DFT results

Rb3K3Te2SSe3 (space group R3) was studied in PBEsol, where its bulk modulus equals 16 GPa. Cu3Al (space group P63/mmc) was studied in PET-OMAD-S (machine-learned potential), where its bulk modulus equals 132 GPa. ordered Mg0.75Hg0.25Te (space group Pm) was studied in SevenNet-l3i5 (machine-learned potential), where its bulk modulus equals 31 GPa. Within PET-MAD-S 1.6 (machine-learned potential), Mg3Be3Se4Te2 (space group P3m1) is found to have a bulk modulus of 50 GPa. CsLi2P (space group R-3m) was studied in PBEsol, where its bulk modulus equals 23 GPa. Ta2CB (space group P-3m1) was studied in SevenNet-l3i5 (machine-learned potential), where its bulk modulus equals 233 GPa. HgGaAlSeTe3 (space group P1) was studied in PET-OMAD-S (machine-learned potential), where its bulk modulus equals 30 GPa. BaAuF5 (space group P-1) was studied in PBEsol, where its bulk modulus equals 15 GPa. Within PET-MAD-S 1.6 (machine-learned potential), ordered In0.625Al0.375P (space group R3m) is found to have a bulk modulus of 70 GPa. ZrNbMoRu (space group F-43m) was studied in PBEsol, where its bulk modulus equals 213 GPa. Within HISS, Zr2GeC (space group R3m) is found to have a bulk modulus of 157 GPa. Within PET-OMAD-S (machine-learned potential), In5P2As2Sb (space group Imm2) is found to have a bulk modulus of 54 GPa. Within PET-OMAD-S (machine-learned potential), Ga2AlN2Sb (space group Cm) is found to have a bulk modulus of 92 GPa. Pb3ZnSTe3 (space group Amm2) was studied in PET-OMAD-S (machine-learned potential), where its bulk modulus equals 34 GPa. Within PET-MAD-S 1.6 (machine-learned potential), InAlBP3 (space group Cm) is found to have a bulk modulus of 92 GPa. Within SevenNet-l3i5 (machine-learned potential), NaGaGe (space group P63/mmc) is found to have a bulk modulus of 31 GPa.